MnPd15PS15 (P1) | r2SCAN meta-GGA | bulk modulus 119 GPa